crystal	system	functional	remark	Ti 2p3/2 XPS peak position on a Fermi-referenced binding-energy scale calibrated with one measured line [eV]
bare TiN(100)	surface Ti atom (bonded to 5 N, and to 2 C of the adsorbate; 0.1 Å below the adsorbate-free surface's top heavy atom) beside intact adsorbed C2H4, coverage 0.86 per nm²	RPBE ΔSCF on r²SCAN+rVV10 geometries	its lab check passed, but had no case like this; its calibration, in a metal, may not carry over	454.80
bare C54-TiSi2(001)	surface Ti atom (bonded to 8 Si, and to C of the adsorbate; level with the adsorbate-free surface's top heavy atom) beside intact adsorbed C2H6, coverage 0.64 per nm²	RPBE ΔSCF on r²SCAN+rVV10 geometries	its lab check passed, but had no case like this; the thin slab distorts; the surface is metastable, as it has a lower form; its calibration, in a metal, may not carry over	453.89